Calculated properties

| crystal | symmetry | case | functional | remark | result |
|---|---|---|---|---|---|
| gas-phase reaction CH3C(O)OH + Si(NH2)(OSiH3)3 → NH3 + Si(OSiH3)3(OC(O)(CH3)) | - | second reactant: a molecular model of an amino group on oxide; surface modeled: silicon oxynitride | ωB97M-V//ωB97X-D3(BJ) | not checked against measurements | ΔH‡(298 K) relative to separated reactants on the singlet surface -16.2 kJ mol⁻¹ |
| Ir(111), with a quarter layer of O in fcc hollows (2×2) | - | surface Ir atom (bonded to 9 Ir, and to F of the adsorbate; 1.2 Å below the adsorbate-free surface's top heavy atom) beside adsorbed atomic F, coverage 0.98 per nm² | r2SCAN on r2SCAN+rVV10 geometries | - | Bader atomic charge q(Ir) in the electronic ground state 0.32 e; q_Bader(Ir) with the core hole (hole charge included) 0.13 e |
| gas-phase reaction cyclo[C(CH3)CH2CH2CH2CH] → cyclo[C(CH3)CH2CH2CHCH] + H | - | - | PBE0-D3(BJ) | not checked against measurements | ΔH_r(T = 298 K) 331.1 kJ mol⁻¹; Δ_rS(298 K, 1 bar) 118 J/(mol K) |
| bare Cu(111) | - | ordered monolayer of the thiol C4H10S (R-SH → RS* + ½ H2, R = butyl), 4.55 molecules per nm², 1 per cell | r2SCAN+rVV10 on rev-vdW-DF2 geometries | not checked against measurements; without the metal adatoms that real thiolates bind | monolayer formation energy per molecule from the uncoated substrate and the vapor (negative values favorable) -1.59 eV |
| gas-phase ligand exchange between BCl3 and AlI3 to form BCl2I and AlClI2 | - | - | ωB97M-V//ωB97X-D3(BJ) | not checked against measurements | H(TS) − ΣH(isolated starting reactants) at 298 K for step 1 of 2 on the singlet path -14.2 kJ mol⁻¹ |
| amorphous InGaZnO_x (In/Ga/Zn molar ratio 3/1/2) | - | O atom (bonded to 3 In and 1 Ga; 3.36 Å from the defect) at interstitial H (charge -1; as a hydroxyl; nearest metals Zn at 2.5 Å, Ga at 2.6 Å, Zn at 2.6 Å, Zn at 2.6 Å and In at 2.7 Å) | r²SCAN | not checked against measurements; a learned potential made the glass; it may ionize in a larger cell; metals trap two of the electrons, and in HSE06 such forms are almost never as stable as charge +1; includes a lasting rearrangement of the glass; without the cell's charged background, about 0.2 eV higher per unit of positive charge; with the core hole its sign may differ | initial-state contribution to the O 1s binding energy shift from the average over O atoms in the defect-free film -0.14 eV; initial-state O 1s core-level binding energy shift relative to the same atom in the defect-free structure 0.01 eV |
| gas-phase reaction WOCl4(NH3) → WOCl4 + NH3 | - | - | PBE0-D3(BJ) | - | reactant W-N distance to the leaving group 2.413 angstrom; sum of Wiberg-Mayer bond orders to the leaving ligand 0.27; k_rel (relaxed force constant) of the bond undergoing dissociation 84 N/m; q_Bader(leaving ligand) in the reactant 0.09 e; electronic dissociation energy to unrelaxed fragments 119 kJ mol⁻¹ |
| t-phase ZrO2 (space group P42/nmc) with 9.38 cation% Al and 9.38 cation% V | - | fully relaxed, single Zr26Al3V3O64 SQS | LDA | the same calculation in r2SCAN+rVV10 missed its lab check; the tetragonal cell is distorted, and is tetragonal only on average; the cell is held, and may deform if free; linear only in small fields | mean static dielectric constant at fixed strain 37.7; ε_min^S (static, smallest principal value) 20.8; intermediate principal component of the static permittivity tensor (clamped) 40.2; greatest principal value of the static relative permittivity tensor at zero strain change 52.3 |
| the gas-phase dissociation SiCl(NCO) → Si(NCO) + Cl | - | - | r2SCAN-D4//ωB97X-D3(BJ) | not checked against measurements | dissociation energy at 0 K 4.41 eV |
| AlN(10-10), starting from the clean surface, with 2.2 N per nm² each exchanged for 3 Cl | - | 0.93 nm² surface cell | r2SCAN+rVV10 | from a provisional projection | mean ICOHP per Cl–Al bond, added Cl with 2 Al neighbours -4.67 eV; ⟨ICOBI⟩(Cl–Al), added Cl, CN_Al = 2 0.54 |
| gas-phase reaction SiH3(NiPr2) + HF → SiH2F(NiPr2) + H2 | - | - | CCSD(T)//PBE0-D3(BJ) | not checked against measurements; the barrier from the reactants' complex may be much higher | ΔH‡ (298 K), one step, relative to separated reactants 110.4 kJ mol⁻¹ |
| intermediate in the aqueous oxidation of the Si-H bond of Si(SiH3)2F-H (a cluster model of silicon) by H2O2 | - | 3 further explicit waters, etchant at 1 mol/L, multistep oxidation; at this point: adduct | B3LYP-D4/C-PCM | - | Si(central)–H(leaving) bond length 1.487 angstrom; new Si–O bond length 1.922 angstrom; new bond–leaving group bond angle 88 deg |
| Ca3Tl5 | Cmcm | r2SCAN structure, axes b < a < c | r2SCAN + Boltzmann transport with a constant relaxation time | this method missed its lab check on Hall coefficients for a constant mean free path; a component's sign depends on the scattering that is assumed | initial slope dρ_H/dB of the ordinary Hall resistivity for B ∥ a at 295 K (negative if electron-like) -4.78 ×10⁻¹⁰ m³/C; weak-field ordinary Hall coefficient at 295 K with the magnetic field along the b axis 3.28 ×10⁻¹⁰ m³/C; weak-field ordinary Hall constant at 295 K for a c-axis field (positive if hole-like) -2.13 ×10⁻¹⁰ m³/C; orientation-averaged normal Hall coefficient at 295 K (low field, negative for n-type conduction) -1.21 ×10⁻¹⁰ m³/C |
| CH2CCHC(CH2)O(a) → CH2C(O)CHCCH(a) + H(a) on the Mo(110) facet | - | - | harmonic transition-state theory on optB88-vdW//rev-vdW-DF2 | the same calculation in rev-vdW-DF2 missed its lab check on barriers | log10 of the forward rate coefficient in s⁻¹ at 200 °C 9.5; log10 of the forward rate coefficient in s⁻¹ at 300 °C 10.1; log10 of the forward rate coefficient in s⁻¹ at 400 °C 10.6; log10 of the reverse rate coefficient in s⁻¹ per surface site at 300 °C, for unit coverages of the reacting species 3.1 |
| atomic O adsorbed on β-Si3N4(0001) with 6.0 F and 6.0 NH per nm² | - | coverage of 0.67 nm⁻² | r2SCAN+rVV10 | a bond of the surface opens | adsorbate net charge from Bader analysis -1.00 e; E_vac(after adsorption) − E_vac(before adsorption) 0.12 eV; absolute Hirshfeld spin moment of the adsorbate 0.00 Bohr magnetons |
| Mg-Ta co-doped wurtzite AlN with 25% Mg and 12.5% Ta on the cation sites | - | (0001) film, -3% biaxial strain, one Al30Mg12Ta6N48 SQS | PBEsol | not checked against measurements | a lattice parameter 3.130 angstrom; c lattice parameter 5.192 angstrom |
| amorphous InGaZnO_x (In/Ga/Zn molar ratio 1/4/1) | - | O vacancy (charge +2) | r²SCAN | not checked against measurements; a learned potential made the glass; without the cell's charged background, about 0.2 eV higher per unit of positive charge; with the core hole its sign may differ; some sites include a lasting rearrangement of the glass | initial-state O 1s BE shift (avg. over O within 4 Å of the defect vs. same atoms without it, avg. of 8 sites) 0.24 eV; initial-state O 1s core-electron binding energy shift (ΔCEBE) from the same atoms in the defect-free host, averaged over O within 4 Å of the defect, minimum of 8 sites sampled -0.02 eV; initial-state O 1s binding energy shift (averaged over O atoms within 4 Å of the defect, relative to the same atoms in the defect-free structure, maximum of 8 sites) 0.36 eV |
| 2H-MoS2:Ta (P63/mmc, [Ta] = 3.7×10²⁰ cm⁻³, 2% of Mo sites) | - | layered bulk, periodic dopants (q = 0), undoped r2SCAN+rVV10 cell, w/o SOC | r2SCAN on r2SCAN+rVV10 geometries | the same calculation in HSE06 missed its lab check | Drude effective mass for an equal density of holes in the rigid bands of the undoped host 0.785 m₀; unscreened plasmon energy of the undoped host at matched hole density in the rigid-band approximation (RBA) 0.805 eV |
| Ti(NH2)(HF)F2* fragmentation step giving Ti(NH2)F2* + HF* on a TiN(100) slab with an N/Ti mixed termination | - | - | optB88-vdW//rev-vdW-DF2 | the same calculation in rev-vdW-DF2 missed its lab check; freeing the products takes more than this barrier; a reactant or product has no intact minimum | activation energy from the adsorbed reactant 0.30 eV |
| ferroelectric orthorhombic phase of HfO2 with 12.5% Ce on cation sites, the dopants filling neighbouring cation layers perpendicular to [100] one after another | - | zero stress, Hf28Ce4O64 supercell, single domain, axis 1 ∥ long axis, axis 3 ∥ P (fluorite reference) | r2SCAN+rVV10 | not checked against measurements | stress-form piezoelectric constant (e33) -1.80 C m⁻²; stress-form piezoelectric constant (e31) -1.58 C m⁻²; stress-form piezoelectric constant (e32) -1.66 C m⁻²; stress-form piezoelectric constant (e15) -0.20 C m⁻²; stress-form piezoelectric constant (e24) 0.64 C m⁻² |
| Ru(0001)-(2×2) with 0.25 ML of O in hcp sites | - | N atom (bonded to 2 H, and to 2 Ru of the surface) of intact adsorbed NH2, surface coverage 0.99 nm⁻² | r2SCAN on r2SCAN+rVV10 geometries | - | Bader atomic charge q(N) in the electronic ground state -1.17 e; q_Bader(N) with the core hole (hole charge included) -1.21 e; number of electrons gained by the adsorbate on core-hole formation from Bader analysis, which overestimates the charge transfer 0.62 |
| reaction Al(Me-amd)(C2H5)2* → Al(C2H5)2* + Me-amd* on Al-terminated θ-CuAl2(001) | - | Me-amd: N,N'-dimethylacetamidinate | r2SCAN+rVV10//rev-vdW-DF2 | this method puts whole depositions too far uphill | energy of reaction with all species adsorbed separately 0.23 eV |
| vertical heterostructure of one HfSe2 monolayer on one polar α-In2Se3-type Ga2Se3 monolayer | - | 1×1 top layer, 1×1 polar bottom layer strained to fit, its intrinsic dipole pointing to HfSe2 above its fourfold side | optB86b-vdW | not checked against measurements; rough, as the gap is nearly or fully closed | VBM energy with the top-side vacuum level set to zero -5.158 eV; conduction band minimum relative to the top vacuum level -5.161 eV |
| aqueous Hf-O scission with HCl as the etching species (Hf(OH)2F-OHf(OH)3 cluster for HfO2) | - | pathway with the new ligand coordinating to the metal first, 3 additional explicit waters, preformed etchant complex at 1 mol/L | LC-ωPBE-D3(BJ)/SMD//B3LYP-D4 | this method missed its lab check; the metal has fewer neighbors than in many solids, so may react far more easily than its film; the metal may hold too few waters; ωB97M-V's barriers on metals are below measured ones; forms with a further bridge, which can be much lower, were left out | Gibbs free energy barrier at 25 °C (largest rise from the reactants or any preceding minimum) 56.5 kJ mol⁻¹; log10 of the Eyring rate constant per bond (s⁻¹) at 25 °C and 1 M preassociated etchant 2.9 |